Calculated properties

formula  symmetry  system  functional  remark  result
cadmium telluride  F-43m, cubic  sheared along [1-10] on (110), cell otherwise free to relax  GGA-PBEsol  past the first instability in r2SCAN  true shear stress (at 49% shear strain) 2.46 GPa; true shear stress (at 52.5% shear strain) 2.54 GPa; true shear stress (at 56% shear strain) 2.62 GPa; true shear stress (at 59.5% shear strain) 2.58 GPa; true shear stress (at 63% shear strain) 2.22 GPa
hydroxylated α-cristobalite SiO2(101) (single silanols, 4.9 OH/nm²)  -  band of the Si-O stretch of OH bonded to Si (mixed with the bend of OH bonded to Si; motion of the slab's own bonds; 10 modes per cell) at the reacting site before the step O-H* + RuCpEt(CO)2 → O-Ru(C5H5)(CO)2* + C2H6, 1.6 nm² surface cell  r2SCAN+rVV10  not checked against measurements  infrared intensity (per cell, field normal to the surface) 840 km/mol